Calculated properties

When C3H12AlN (R3m) is calculated with r2SCAN+D3(BJ), the calculated smallest valence-to-conduction band gap at the same k-point is 6.024 eV.